SevenNet-0 (machine-learned potential) gives Bi2InGaO6 (No. 187) an E_form of -1.44 eV per atom.